DFT results

triclinic Ta₃NbC₄ (space group P1̄, #2), C2/m order with 42% unlike pairs | MACE-MPA-0 (machine-learned potential) | average volume per atom 11.3 A^3/atom